r²SCAN predicts that InAs (F-43m) with Ti on 3.12% of the In sites (5.6×10²⁰ cm⁻³) (periodic array of neutral dopants, at the undoped r2SCAN+rVV10 lattice, site symmetry -42m, no spin-orbit coupling) (remark: not checked against measurements; another form is close in energy, and other methods may prefer it) has a mean energy of the lowest majority-spin Ti d level in the conduction band (above the valence band edge) of 0.530 eV, a bottom of the lowest majority-spin Ti d level in the conduction band (above the valence band edge) of 0.510 eV, a top of the lowest majority-spin Ti d level in the conduction band (above the valence band edge) of 0.590 eV, a filling of the lowest majority-spin Ti d level in the conduction band of 93 % and a share on Ti of the lowest majority-spin Ti d level in the conduction band of 78 %.
r²SCAN predicts that InP (F-43m) with Ti on 3.12% of the In sites (6.1×10²⁰ cm⁻³) (periodic array of neutral dopants, at the undoped r2SCAN+rVV10 lattice, site symmetry -42m, no spin-orbit coupling) (remark: not checked against measurements; another form is close in energy, and other methods may prefer it) has a mean energy of the lowest majority-spin Ti d level in the conduction band (above the valence band edge) of 1.30 eV, a bottom of the lowest majority-spin Ti d level in the conduction band (above the valence band edge) of 1.25 eV, a top of the lowest majority-spin Ti d level in the conduction band (above the valence band edge) of 1.34 eV, a filling of the lowest majority-spin Ti d level in the conduction band of 0.0 % and a share on Ti of the lowest majority-spin Ti d level in the conduction band of 75 %.